Computed values

## Mo₂TeSe₃ (Pbcm), temperature: 300, bands: hse06, carriers: electrons, doping: 19
AMSET without the carriers' screening of phonons (r2SCAN's bands fitted to HSE06's, with spin-orbit coupling) results
Seebeck coefficient with 10¹⁹ electrons per cm³ at 300 K by AMSET: -376 μV/K

## BaCaSn (Pnma), temperature: 300, bands: hse06, carriers: electrons, doping: 19
AMSET without the carriers' screening of phonons (r2SCAN's bands fitted to HSE06's, with spin-orbit coupling) results
Seebeck coefficient with 10¹⁹ electrons per cm³ at 300 K by AMSET: -188 μV/K
peak power factor with electrons at 300 K by AMSET: 5.4 μW/(cm K²)
peak power factor with electrons at 300 K by AMSET along the best axis: 11.2 μW/(cm K²)
ratio of the best axis's peak power factor with electrons at 300 K by AMSET to the worst axis's at that doping: 5.1
peak figure of merit with electrons at 300 K for an assumed lattice: 0.14

## CaHgO2 (R-3m), temperature: 300, bands: hse06, carriers: electrons, doping: 19
AMSET (r2SCAN's bands fitted to HSE06's, with spin-orbit coupling) results
Seebeck coefficient with 10¹⁹ electrons per cm³ at 300 K by AMSET: -368 μV/K
peak power factor with electrons at 300 K by AMSET: 24.2 μW/(cm K²)
peak power factor with electrons at 300 K by AMSET along the best axis: 33.5 μW/(cm K²)
ratio of the best axis's peak power factor with electrons at 300 K by AMSET to the worst axis's at that doping: 5.8
peak figure of merit with electrons at 300 K for an assumed lattice: 0.52

## AgScSe₂ (P3m1), temperature: 300, bands: hse06, carriers: electrons, doping: 19
AMSET without the carriers' screening of phonons (r2SCAN's bands fitted to HSE06's, with spin-orbit coupling) results
Seebeck coefficient with 10¹⁹ electrons per cm³ at 300 K by AMSET: -387 μV/K
peak power factor with electrons at 300 K by AMSET: 9.6 μW/(cm K²)
peak power factor with electrons at 300 K by AMSET along the best axis: 11.6 μW/(cm K²)
ratio of the best axis's peak power factor with electrons at 300 K by AMSET to the worst axis's at that doping: 2.2
peak figure of merit with electrons at 300 K for an assumed lattice: 0.23

## Bi₂In₄Se₉ (P3̄c1), temperature: 300, bands: hse06, carriers: electrons, doping: 19
AMSET without the carriers' screening of phonons (r2SCAN's bands fitted to HSE06's, without spin-orbit coupling) results
Seebeck coefficient with 10¹⁹ electrons per cm³ at 300 K by AMSET: -130 μV/K
peak power factor with electrons at 300 K by AMSET: 3.0 μW/(cm K²)
peak power factor with electrons at 300 K by AMSET along the best axis: 4.4 μW/(cm K²)
ratio of the best axis's peak power factor with electrons at 300 K by AMSET to the worst axis's at that doping: 11.9
peak figure of merit with electrons at 300 K for an assumed lattice: 0.08

## Mg₄Te₃Se (P4̄3m), temperature: 300, bands: hse06, carriers: electrons, doping: 19
AMSET without the carriers' screening of phonons (r2SCAN's bands fitted to HSE06's, with spin-orbit coupling) results
Seebeck coefficient with 10¹⁹ electrons per cm³ at 300 K by AMSET: -124 μV/K
peak power factor with electrons at 300 K by AMSET: 2.2 μW/(cm K²)
peak power factor with electrons at 300 K by AMSET along the best axis: 2.2 μW/(cm K²)
ratio of the best axis's peak power factor with electrons at 300 K by AMSET to the worst axis's at that doping: 1.0
peak figure of merit with electrons at 300 K for an assumed lattice: 0.06

## Sc₄C₃ (I4̄3d), temperature: 300, bands: hse06, carriers: electrons, doping: 19
AMSET (r2SCAN's bands fitted to HSE06's, with spin-orbit coupling) results
Seebeck coefficient with 10¹⁹ electrons per cm³ at 300 K by AMSET: -244 μV/K
peak power factor with electrons at 300 K by AMSET: 33.1 μW/(cm K²)
peak power factor with electrons at 300 K by AMSET along the best axis: 33.1 μW/(cm K²)
ratio of the best axis's peak power factor with electrons at 300 K by AMSET to the worst axis's at that doping: 1.0
peak figure of merit with electrons at 300 K for an assumed lattice: 0.64

## AgGaTe2 (I-42d), temperature: 300, bands: hse06, carriers: electrons, doping: 19
AMSET without the carriers' screening of phonons (r2SCAN's bands fitted to HSE06's, with spin-orbit coupling) results
Seebeck coefficient with 10¹⁹ electrons per cm³ at 300 K by AMSET: -76 μV/K
peak power factor with electrons at 300 K by AMSET: 5.8 μW/(cm K²)
peak power factor with electrons at 300 K by AMSET along the best axis: 5.9 μW/(cm K²)
ratio of the best axis's peak power factor with electrons at 300 K by AMSET to the worst axis's at that doping: 1.0
peak figure of merit with electrons at 300 K for an assumed lattice: 0.15

## CdGaSbTe (Pmn21), temperature: 300, bands: hse06, carriers: electrons, doping: 19
AMSET without the carriers' screening of phonons (r2SCAN's bands fitted to HSE06's, with spin-orbit coupling) results
Seebeck coefficient with 10¹⁹ electrons per cm³ at 300 K by AMSET: -53 μV/K
peak power factor with electrons at 300 K by AMSET: 6.3 μW/(cm K²)
peak power factor with electrons at 300 K by AMSET along the best axis: 6.8 μW/(cm K²)
ratio of the best axis's peak power factor with electrons at 300 K by AMSET to the worst axis's at that doping: 1.1
peak figure of merit with electrons at 300 K for an assumed lattice: 0.17